Calculated properties

AlN with 8.33% cation-site Er doping in the layered-hexagonal (h-BN-type) phase, layers held planar, stress-free, one quasi-random Al44Er4N48 cell
functional: r²SCAN+rVV10
effective coordination number of Al: 4.5
mean Al bond length: 1.954 angstrom
effective coordination number of Er: 4.9
mean Er bond length: 2.192 angstrom
effective coordination number of N: 4.4
mean N bond length: 1.964 angstrom

B/Gd co-substituted wurtzite AlN with cation-site fractions of 12.5% B and 12.5% Gd, stress-free, one quasi-random Al36B6Gd6N48 cell
functional: r²SCAN+rVV10
effective coordination number of Al: 3.9
mean Al bond length: 1.898 angstrom
effective coordination number of Gd: 4.0
mean Gd bond length: 2.228 angstrom
effective coordination number of B: 3.1
mean B bond length: 1.529 angstrom

Ca/Ti co-substituted wurtzite AlN with cation-site fractions of 8.33% Ca and 8.33% Ti, (0001) film at 0% biaxial strain, one quasi-random Al40Ca4Ti4N48 cell
functional: r²SCAN+rVV10
effective coordination number of Al: 3.9
mean Al bond length: 1.896 angstrom
effective coordination number of Ca: 4.0
mean Ca bond length: 2.240 angstrom
effective coordination number of Ti: 4.0
mean Ti bond length: 1.937 angstrom

zinc blende Al0.83Sc0.17N with Lu on 12.5% of the cation sites, stress-free, one quasi-random Al34Sc8Lu6N48 cell
functional: r²SCAN+rVV10
effective coordination number of Al: 4.0
mean Al bond length: 1.913 angstrom
effective coordination number of Sc: 4.0
mean Sc bond length: 2.071 angstrom
effective coordination number of Lu: 4.0
mean Lu bond length: 2.145 angstrom

Mg/Ti co-substituted wurtzite AlN with cation-site fractions of 16.7% Mg and 16.7% Ti, (0001) film at -1% biaxial strain, one quasi-random Al32Mg8Ti8N48 cell
functional: r²SCAN+rVV10
effective coordination number of Al: 3.9
mean Al bond length: 1.886 angstrom
effective coordination number of Mg: 3.9
mean Mg bond length: 2.038 angstrom
effective coordination number of Ti: 3.9
mean Ti bond length: 1.913 angstrom

Al0.67Sc0.33N (wurtzite), La content 8.33% of cation sites, (0001) film at -1% biaxial strain, one quasi-random Al28Sc16La4N48 cell
functional: r²SCAN+rVV10
effective coordination number of Al: 4.0
mean Al bond length: 1.911 angstrom
effective coordination number of Sc: 4.0
mean Sc bond length: 2.087 angstrom
effective coordination number of La: 4.0
mean La bond length: 2.330 angstrom

Be/Ti co-substituted wurtzite AlN with cation-site fractions of 16.7% Be and 16.7% Ti, stress-free, one quasi-random Al32Be8Ti8N48 cell
functional: r²SCAN+rVV10
effective coordination number of Al: 4.0
mean Al bond length: 1.885 angstrom
effective coordination number of Be: 3.7
mean Be bond length: 1.802 angstrom
effective coordination number of Ti: 3.9
mean Ti bond length: 1.914 angstrom

wurtzite Al0.75Sc0.25N with Y on 8.33% of the cation sites, (0001) film at -1% biaxial strain, one quasi-random Al32Sc12Y4N48 cell
functional: r²SCAN+rVV10
effective coordination number of Al: 4.0
mean Al bond length: 1.903 angstrom
effective coordination number of Y: 4.0
mean Y bond length: 2.195 angstrom
effective coordination number of Sc: 4.0
mean Sc bond length: 2.077 angstrom

sphalerite-type Al0.75Sc0.25N with La occupying 4.17% of the cation sublattice, stress-free, one quasi-random Al34Sc12La2N48 cell
functional: r²SCAN+rVV10
effective coordination number of Al: 4.0
mean Al bond length: 1.913 angstrom
effective coordination number of Sc: 4.0
mean Sc bond length: 2.073 angstrom
effective coordination number of La: 4.0
mean La bond length: 2.308 angstrom

wurtzite AlN with Ca on 12.5% of the cation sites and Ti on 12.5% of the cation sites, stress-free, one quasi-random Al36Ca6Ti6N48 cell
functional: r²SCAN+rVV10
effective coordination number of Al: 3.9
mean Al bond length: 1.899 angstrom
effective coordination number of Ti: 3.9
mean Ti bond length: 1.930 angstrom
effective coordination number of Ca: 4.0
mean Ca bond length: 2.257 angstrom

rock salt Al0.75Sc0.25N with Lu on 12.5% of the cation sites, stress-free, one quasi-random Al30Sc12Lu6N48 cell
functional: r²SCAN+rVV10
effective coordination number of Al: 5.7
mean Al bond length: 2.078 angstrom
effective coordination number of Sc: 5.9
mean Sc bond length: 2.181 angstrom
effective coordination number of Lu: 5.9
mean Lu bond length: 2.230 angstrom

zinc blende AlN with Ca on 16.7% of the cation sites and V on 8.33% of the cation sites, stress-free, one quasi-random Al36Ca8V4N48 cell
functional: r²SCAN+rVV10
effective coordination number of Al: 3.9
mean Al bond length: 1.900 angstrom
effective coordination number of V: 3.8
mean V bond length: 1.826 angstrom
effective coordination number of Ca: 3.9
mean Ca bond length: 2.254 angstrom